HSE run on C-type Y2O3, germanium–zirconium defect pair (Ge_{Y}–Zr_{Y}), charge +1, spin 1/2, on the Y site with 6 O at a mean 2.28 Å and the Y site with 6 O at a mean 2.28 Å, about C1 symmetry, nucleus: Y with 6 O at 2.22 to 2.37 Å, 3.81 Å from the atom with the most spin (remark: this charge is never the stable one; the isotropic part lacks core polarization) finished: principal ⁸⁹Y hyperfine value (smallest in size) = -6.72 MHz, principal ⁸⁹Y hyperfine value (middle in size) = -6.76 MHz, principal ⁸⁹Y hyperfine value (largest in size) = -8.66 MHz